{"compound": "GaTa2Zr2B6", "space_group": "P-6m2", "method": "r²SCAN", "volume per atom [Å3/atom]": 11}
{"compound": "P42/mnm SnO2(100) on P63mc BeO(11-20)", "method": "r²SCAN+rVV10 with HSE06 band edges", "valence band offset ΔEv (positive if lower in the substrate) [eV]": -0.214, "conduction band offset ΔEc (positive if lower in the substrate) [eV]": -6.96}
{"compound": "Ca3BiN(100) (Pm-3m) covered by LiCl(100) (Fm-3m)", "method": "r²SCAN+rVV10", "interface separation energy [J m⁻²]": 0.629, "minimum distance across the interface d_min [angstrom]": 1.93, "interface dipole Δ [eV]": 0.574}
{"compound": "P63/mmc Ti2AlC(0001) on P-1 In4Sn3O12(001)", "method": "r²SCAN+rVV10", "remark": "this method failed a lab check: work of separation", "interface separation energy [J m⁻²]": 4.91}